Crystal & Case & Theory & Remark & Result \\
\hline
the reaction Mo((CH3)3CN)2* + O* → Mo(CH3C(CH2)(CH3)N)((CH3)3CN)* + OH* on Mo(321) & - & optB88-vdW//rev-vdW-DF2 & this method puts whole depositions too far uphill & surface reaction energy ΔE, each adsorbate in its own cell -0.18 eV \\
clean ruthenium (0001) surface & reaction HfCl4 → HfCl3* + Cl* at a full inhibitor layer of 2,2,6,6-tetramethyl-3,5-heptanedione (enol) (bound by Hthd → C11H19O2* + ½ H2; 1.9 per nm²), A = 1.57 nm² per cell & optB88-vdW//r2SCAN+rVV10 & not checked against measurements; other bonds change too; the inhibitors move aside, over an unknown barrier & final-state energy with products adsorbed, relative to reactants at infinite separation -3.13 eV \\